DFT results

cubic CaZrF6 in Fm-3m by HISS => calculated band gap 10.52 eV
tetragonal InPt3La2Ge4 in P-4m2, #115 by HSEsol => density of states within about 0.4 eV of the Fermi level 0.276 states/eV per atom
hexagonal In3Pt2PdTi3 in P-6, #174 by PBEsol+DMFT => largest lasting moment of a d shell in the paramagnet 0.416 μB, largest instantaneous moment of a d shell 1.667 μB, mass enhancement of the quasiparticles 1.471
chalcopyrite CdSiAs2 in I-42d, #122, Te dopant on a Cd site (Te_{Cd}), 1 of 8 replaced by r2SCAN meta-GGA => substitution energy 2.35 eV
ZrTiTe4 in P2/m, Bi substituting for Zr, 1 in 4 by rVV10 => substitution energy 2.54 eV
AlB2-type MgB2, Ru dopant on a Mg site (Ru_{Mg}), 1 of 18 replaced by r2SCAN meta-GGA => density of states within about 0.4 eV of the Fermi level 0.215 states/eV per atom
monoclinic Ni8PtCo4(100) surface in C2/m, #12, 11.7 Å thick by EAM (force field) => surface energy 2.30 J/m²
MgGeP2 in I-42d, Cd substituting for Ge, 1 in 8 by r2SCAN meta-GGA => substitution energy 2.13 eV
hexagonal Sn3CuAu2(11-20) surface in P6_322, #182, 11.1 Å thick by vdW-DF3-opt2 => density of states within about 0.2 eV of the Fermi level 0.509 states/eV per atom
ZrHf4STe9, neutral vacancy on the Te sublattice (V_{Te}) (site 4 of 9) in a sheet, cell size N_atoms = 30 by GAM => calculated gap between filled and empty levels 0.000 eV
TaV4Ga3 in Immm, (010) surface, 10.3 Å film by r2SCAN meta-GGA => surface energy 2.57 J/m²
HfSnS2Te2 in Cm, Sb substituting for Te (site 3 of 3), 1 in 12 by HISS (remark: doubtful: the average over energy may be far from the value at the Fermi level itself, and can even change the other way) => density of states within about 0.4 eV of the Fermi level 0.146 states/eV per atom